At the harmonic transition-state theory on RPBE//rev-vdW-DF2 level, the dissociation step *Rh(CO)4 → *Rh(CO)3 + *CO on O/Rh(111) with 4.0 O atoms per nm² already on the surface (surface cell area 1.01 nm²) (remark: the layer rearranges into a higher form than its reference, and a lower one may exist; the search may have missed a lower arrangement of the layer) shows a log10 of the reverse reaction rate per site in s⁻¹ at unit coverages and 300 °C of 9.1.

According to B3LYP-D4/C-PCM with no outer waters, [Mn(NH3)3(H2O)3]3+ in water (octahedral geometry, quintet state) has a shortest bond length from Mn to ammonia of 2.028 Å, a longest bond length from Mn to ammonia of 2.037 Å, a shortest Mn–O_w bond distance of 2.031 Å and a maximum Mn–O(water) bond length of 2.203 Å.

According to hybrid DFT (HSE06), substrate-free 1L 2H-MoTe2 with one W adatom (remark: the same atoms are lower as another defect; not checked against measurements) has a neutral defect formation energy referenced to bcc W of 6.58 eV.

According to LAK on r2SCAN geometries, an In atom (bonded to 6 O; 3.30 Å from the defect) at interstitial H (charge +1; as a hydroxyl; nearest metals In at 2.6 Å, In at 2.6 Å, Zn at 2.8 Å, Ga at 3.0 Å and Ga at 3.0 Å) in amorphous InGaZnO4 of low density (5.53 g/cm³) (remark: such values missed their lab check, which had only other elements; a learned potential made the glass) has a ¹¹⁵In quadrupolar coupling constant C_Q of -217 MHz.

According to hybrid DFT (HSE06), a B–N defect pair (B_Si–N_O) in alpha-quartz silicon dioxide (charge 0, spin 1, about C1 symmetry, nucleus: O with 1 B at 1.43 Å and 1 Si at 1.61 Å, 2.34 Å from the atom with the most spin) (remark: the ground state is unsure; HSE06, which gave the structure, may spread the hole too far) has a PAW-sphere p spin population of the atom of 0.090 electrons.

According to DFT (PBEsol), hexagonal aluminum nitride (space group P63mc) (wurtzite, at a fixed hydrostatic pressure of 4 GPa) has a unit cell dimension a of 3.096 Å and a unit cell dimension c of 4.948 Å.

According to LC-ωPBE-D3(BJ)/SMD//B3LYP-D4, the hydrolytic cleavage by H3O⁺(aq) of the Si–N bond in Si(OSiH3)2(NH2)-NHSiH3 (a molecular model of SiO_xN_y) (3 additional explicit water molecules, 1 M etchant, associative mechanism) (remark: this method missed its lab check) has a G(TS4) − G(separated reactants) for Si-N cleavage at 25 °C of -11.3 kJ mol⁻¹ and a relative Gibbs energy of the post-reaction complex (25 °C, separated reactants as zero) of -49.2 kJ mol⁻¹.

At the HSE06 at r2SCAN's lattice level, Si on Hf's site next to Sn on Hf's site in monoclinic HfO2 (space group P21/c) (charge 0, C1 symmetry, local vibrational mode: the 2nd highest of 3) (remark: its lab check passed, but had no case like this; may lie within the host's longitudinal optical band) shows a harmonic frequency of 874 cm^-1.

At the DFT (r2SCAN) level, an O atom (bonded to 1 Ga and 3 Zn; 2.82 Å from the defect) at an O vacancy (charge 0; the missing O was bonded to 1 Ga and 2 Zn; nearest metals Zn at 1.4 Å, Ga at 1.5 Å, Zn at 2.2 Å, Ga at 3.2 Å and Ga at 3.5 Å) in amorphous Ga-Zn-O with Ga:Zn = 1:2 (remark: such values missed their lab check; a learned potential made the glass) shows a ¹⁷O NMR quadrupolar coupling parameter C_Q of -2.11 MHz and an EFG asymmetry parameter η of 0.36.

At the DFT (r2SCAN) level, charge-compensated Gd/Si co-doped polar orthorhombic Hf0.5Zr0.5O2 (Pca2_1) with Gd on 6.25% and Si on 3.12% of cation sites and vacancies on 1.56% of O sites (no applied stress, one quasirandom Zr15Hf14Gd2SiO63 supercell, lowest-energy route found for polarity inversion of 32 f.u., path unconstrained) (remark: not checked against measurements) shows a polarisation switching barrier of 22.9 meV per formula unit.

According to hybrid DFT (HSE06), V_Si near the Si4O5N2/Si(001) interface (0.6 Å into the Si from interface 2, at a site bonded to 2 O + 2 Si, Fermi level at the VBM of Si, against Si) (remark: one site in one model; includes a wider rearrangement of the stack; not checked against measurements) has an E^f (q = +2) of 3.62 eV and an E^f (q = 0) of 3.03 eV.

According to binary-encounter-Bethe (BEB) theory on Hartree-Fock orbitals with an ωB97M-V threshold, gaseous SnCl(NH2) (name: amidochlorotin) (remark: not checked against measurements) has a σ_ion (total, electron impact, 10 eV) of 0.0611 Å², a σ_ion (total, electron impact, 12 eV) of 0.586 Å², a σ_ion (total, electron impact, 15 eV) of 2.14 Å², a σ_ion (total, electron impact, 20 eV) of 4.52 Å², a σ_ion (total, electron impact, 30 eV) of 7.49 Å² and a σ_ion (total, electron impact, 50 eV) of 9.59 Å².

According to scalar-relativistic ωB97M-V, an isolated Li⁰–Ag⁰ atom pair (lowest-lying state found, measured from the free-atom dissociation limit) (remark: not checked against measurements) has a two-body interaction energy at 0.8 Å separation of 69.09 eV, a two-body interaction energy at 0.9 Å separation of 43.33 eV, a two-body interaction energy at 1 Å separation of 27.15 eV, a two-body interaction energy at 1.1 Å separation of 17.05 eV, a two-body interaction energy at 1.2 Å separation of 10.72 eV and a two-body interaction energy at 1.3 Å separation of 6.655 eV.

According to DFT (r2SCAN), Co migration by the interstitial mechanism in Mo2C (space group Pbcn) (axes a < c < b) has a Q_Bader(Co), lowest-energy state of -0.44 e, a Co magnetic moment in the lowest-energy configuration of 0.0 Bohr magnetons, a defect relaxation volume in the ground state of 11.2 Å³, a minimum Co-C distance in the ground state of 2.01 Å and a minimum Co-Mo distance in the ground state of 2.20 Å.

According to unimolecular rate theory on ωB97M-V//PBE0-D3(BJ), gaseous RuOF2 (at 10 Pa with 100 Pa N2 as the bath gas) (remark: this method missed its lab check on main-group rates; the fastest channel needs a change of spin, so may be far slower; a ground state's spin is unsure; spin-orbit coupling is treated only roughly) has a log10 of the upper limit to the total single-step unimolecular decomposition rate in s⁻¹ at 100 °C of -41.1, a log10 of the upper limit to the total single-step unimolecular decomposition rate in s⁻¹ at 200 °C of -29.8, a log10 of the upper limit to the total single-step unimolecular decomposition rate in s⁻¹ at 300 °C of -22.4 and a log10 of the upper limit to the total single-step unimolecular decomposition rate in s⁻¹ at 400 °C of -17.3.

According to PBE0-D3(BJ), the gas-phase reaction InH3 → InH + H2 (remark: not checked against measurements) has a single-step enthalpy barrier at 298 K of 211.6 kJ mol⁻¹ and an entropy of activation at 298 K and 1 bar (one step) of 14 J/(mol K).